transition-state theory with Eckart tunneling on ωB97M-V//ωB97X-D3(BJ) run on oxidative addition reaction Rh(CH2CHCH2)(CO) + H2O → RhH(CH2CHCH2)(OH)(CO) in the gas phase (remark: this method missed its lab check on rates; may be far slower at low pressure) finished: log10 of the rate constant in cm³ molecule⁻¹ s⁻¹ (100 °C, high-pressure limit) = -21.0, log10 of the rate constant in cm³ molecule⁻¹ s⁻¹ (200 °C, high-pressure limit) = -19.5, log10 of the rate constant in cm³ molecule⁻¹ s⁻¹ (300 °C, high-pressure limit) = -18.5, log10 of the rate constant in cm³ molecule⁻¹ s⁻¹ (400 °C, high-pressure limit) = -17.7
transition-state theory on HSE06-D3(BJ)//r2SCAN+rVV10 run on amorphous HfO2 with 6.7 OH per nm², reaction OH* + toluidine → C7H8N* + H2O (toluidine = p-toluidine), 1.19 nm² cell, gas at 10 Pa (remark: r2SCAN+rVV10 missed its lab check on sticking probabilities; one patch of a glass that a learned potential made; with estimated vibrations) finished: log10 of the net rate per site in s⁻¹, ignoring competing reactions (150 °C) = -5.9, log10 of the net rate per site in s⁻¹, ignoring competing reactions (250 °C) = -1.7, log10 of the net rate per site in s⁻¹, ignoring competing reactions (350 °C) = -0.5, log10 of the net rate per site in s⁻¹, ignoring competing reactions (450 °C) = -0.2
r2SCAN meta-GGA run on amorphous InGaZnO4, Zn atom (bonded to 4 O; 3.89 Å from the defect) at an O vacancy (charge 0; the missing O was bonded to 1 In and 3 Zn; nearest metals Zn at 1.6 Å, Zn at 1.8 Å, In at 1.9 Å, Zn at 2.5 Å and Ga at 3.3 Å) (remark: not checked against measurements; a learned potential made the glass; with the core hole its sign may differ) finished: initial-state Zn 1s binding-energy shift (relative to its element's mean in the defect-free film) = 0.12 eV, initial-state Zn 1s binding-energy shift (relative to the same atom without the defect) = 0.05 eV
ωB97X-D3(BJ) run on gaseous Zr(tBu)Cl3, name: (tert-butyl)trichlorozirconium finished: Zr-C distance (center to ligand) = 2.160 Å, Zr-Cl distance (center to ligand) = 2.337 Å, C-Zr-Cl angle = 106 degrees, Cl-Zr-Cl angle = 113 degrees
PBE0-D3(BJ)//ωB97X-D3(BJ) run on O-atom loss on electron ionization of gaseous SnOCl (products: SnCl⁺ + O + 2 e⁻) (remark: not checked against measurements) finished: thermochemical threshold energy at 0 K = 10.54 eV
r2SCAN+rVV10 run on Zr(NEtMe)4 adsorbed on α-cristobalite SiO2(101) with 4.9 single silanols per nm², coverage 0.61 × 10¹⁴ cm⁻², molecular state (remark: at best metastable, as a reacted form is lower in r2SCAN+rVV10) finished: deformation energy of the surface = 0.43 eV, deformation energy of the adsorbate = 0.28 eV, interaction energy of the deformed adsorbate and surface = -1.84 eV, nonlocal dispersion term of the adsorption energy = -0.66 eV
r2SCAN+rVV10 run on amorphous HfSiO4, one Kr atom, at one cell's lowest site, centred 2.77 Å from the nearest atom of the undisturbed glass, closest contact Kr to O 2.85 Å, at rest (remark: a learned potential made the glass) finished: Bader charge of Kr = 0.02 e, largest displacement of an atom of the glass = 0.17 Å, strain energy of the glass = 0.12 eV
transition-state theory on r2SCAN+rVV10 run on bare Co(0001) surface, reaction Cl* + SiMe3* → SiMe3Cl (ligand's removal by a reducing agent's fragment; following SiMe3Cl → SiMe3* + Cl*; the grafted Si is bonded to three Co of the surface), 0.84 nm² simulation cell (remark: not checked against measurements; the products lie above the transition state) finished: log10 of the rate constant of crossing the barrier in s⁻¹ (100 °C) = -8.5, log10 of the rate constant of crossing the barrier in s⁻¹ (200 °C) = -4.0, log10 of the rate constant of crossing the barrier in s⁻¹ (300 °C) = -1.1, log10 of the rate constant of crossing the barrier in s⁻¹ (400 °C) = 0.9
HSE06 hybrid DFT run on silicon vacancy near the interface between SiO2 and Si0.75Ge0.25(001) strained to the Si lattice, in the Si0.75Ge0.25, 8.9 Å away from interface 2, site bonded to 1 germanium and 3 silicon atoms (remark: one site in one model; one charge is only metastable; not converged with the cell's size; this method missed its lab check) finished: vertical level above valence band of Si0.75Ge0.25 (charge +1 to 0) = 0.17 eV, relaxation energy after the vertical transition (charge +1 to 0) = 0.29 eV, mass-weighted displacement ΔQ between the charge states (+1/0) = 8.7 amu^½ Å
RPBE at r2SCAN's lattice run on 4H-SiC in P63mc, C on Si's site next to Cl on C's site, 4H polytype, charge +1, Cs symmetry finished: mean distance from C to 3 C neighbours (for the defect's C) = 1.592 Å
r2SCAN+rVV10 run on amorphous SiOCN (hydrogen content 11 at.%, cell composition Si40O40N18C10H14), one Kr atom, at one cell's bottleneck, in a ring of 11 Si, 2 C, 2 N and 7 O atoms, centred 2.29 Å from the nearest atom of the undisturbed glass, closest contact Kr to H 2.47 Å, at the transition state (remark: the glass is a bond-switching model) finished: Bader charge of Kr = 0.02 e, largest displacement of an atom of the glass = 0.27 Å, strain energy of the glass = 0.19 eV
HISS run on an N dangling bond (backed by three Ga) near the interface of Si3N4 on the polar faces of Al0.25Ga0.75N, 0.9 Å into the Al0.25Ga0.75N from interface 2, the N face, (000-1), of Al0.25Ga0.75N against Si3N4, total charge 0, reaction: N-H + H′2 → N-H′ + HH′ (remark: one path at one site in one model; an end point may not be fully relaxed; the path dips below its end; not checked against measurements) finished: reaction energy (final less initial state) = 0.00 eV
ωB97M-V//ωB97X-D3(BJ) run on I⁻ formation from gaseous BHI by electron-induced ion-pair dissociation, leaving BH⁺ (remark: not checked against measurements) finished: thermochemical threshold energy at 0 K = 9.48 eV
rev-vdW-DF2 run on Hf(NMe2)4 adsorbed on bare NiAl(110), coverage 1.08 × 10¹⁴ cm⁻², molecular state finished: shortest bond from adsorbate Hf to surface Ni = 2.70 Å
rev-vdW-DF2 run on on-surface decomposition Al(N(CH3)2)* → Al* + N(CH3)2* over Al/Co-terminated CoAl(110) (remark: this method puts whole depositions too far uphill) finished: reaction energy (each species adsorbed separately) = 0.64 eV
transition-state theory on optB88-vdW//r2SCAN+rVV10 run on amorphous Si3N4 with 4.3 NH2 and 4.3 NH per nm², reaction [C5H9O2]* + Ru(EtCp)2 → EtCp* + [C5H9O2]Ru(EtCp) (Ru(EtCp)2 = bis(ethylcyclopentadienyl)ruthenium) at a full inhibitor layer of pivalic acid (bound by tBuCOOH + NH2* → C5H9O2* + NH3; 3.4 per nm²), less one molecule per cell,, 1.16 nm² cell, gas at 10 Pa (remark: not checked against measurements; from a constrained structure, not a true saddle; its edge-sharing tetrahedra may be unusually reactive; one patch of a glass that a learned potential made; the final products' energy is unknown; the slab has a lower form; with estimated vibrations) finished: log10 of the net rate per site in s⁻¹, ignoring competing reactions (150 °C) = -62.9, log10 of the net rate per site in s⁻¹, ignoring competing reactions (250 °C) = -51.1, log10 of the net rate per site in s⁻¹, ignoring competing reactions (350 °C) = -43.1
rev-vdW-DF2 run on SiFI3 adsorbed on Co/Si-terminated CoSi(100) (remark: this method missed its lab check) finished: adsorption energy (negative if bound) = -2.84 eV, formation energy (against HF(g), SiH4(g), HI(g) and H2(g)) = -6.01 eV
rev-vdW-DF2//r2SCAN+rVV10 run on pristine Ru(0001), reaction [C2H5O]* + MoCl5 → Cl* + [C2H5O]MoCl4 at a full inhibitor layer of ethanol (bound by EtOH → C2H5O* + ½ H2; 5.7 per nm²), 1.57 nm² periodic slab model (remark: not checked against measurements; the separated products may be too high) finished: reaction energy (from the separated reactants to the separated products) = -0.56 eV
RPBE//r2SCAN+rVV10 run on bare C54-TiSi2(001), Mo(CO)6 adsorbed, 1.57 nm² cell (remark: not checked against measurements; includes a rearrangement of the surface; the adsorbed molecule has a nearly broken bond; the slab has a lower form) finished: molecular adsorption energy (negative if bound) = -0.71 eV
a collision-limit estimate on r2SCAN-D4//PBE0-D3(BJ) run on gas-phase reaction Ge(NCO)4 → Ge(NCO)3 + NCO (remark: not checked against measurements) finished: log10 of an upper bound on the high-pressure rate constant in s⁻¹ (200 °C) = -21.8, log10 of an upper bound on the high-pressure rate constant in s⁻¹ (300 °C) = -14.5, log10 of an upper bound on the high-pressure rate constant in s⁻¹ (400 °C) = -9.4
HSE06 hybrid DFT run on c-BAs, Sb dopant on a B site (SbB) finished: transition level above valence band (+2/+1) = 0.99 eV, transition level below conduction band (+2/+1) = 0.84 eV, transition level above valence band (+1/0) = 1.42 eV, transition level below conduction band (+1/0) = 0.41 eV
ωB97X-D3(BJ) run on gaseous SiH2(OEt)2⁺, doublet, cation of: diethoxysilane finished: lowest Hirshfeld spin population on one ethoxo ligand = 0.00, highest Hirshfeld spin population on one ethoxo ligand = 0.90
DFT-LDA run on polar orthorhombic (Pca21) ZrO2 with Y on 6.25% of the cation sites, Sc on 6.25% of the cation sites and compensating vacancies on 3.12% of the O sites, stress-free, one quasi-random Zr28Y2Sc2O62 cell (remark: not checked against measurements; a more distorted form of the stress-free polar phase is lower) finished: lattice constant a = 5.198 Å, lattice constant b = 5.031 Å, lattice constant c = 5.070 Å
HSE06 on r2SCAN geometries run on heavily boron-doped InAs (F-43m, 1.1×10²¹ dopant atoms/cm³ on 6.25% of the indium sites), periodically repeated neutral impurity, at the pure host's r2SCAN+rVV10 lattice constants, SOC not included (remark: this method missed its lab check) finished: computed change in the band gap on doping (between the host-like band edges) = -0.195 eV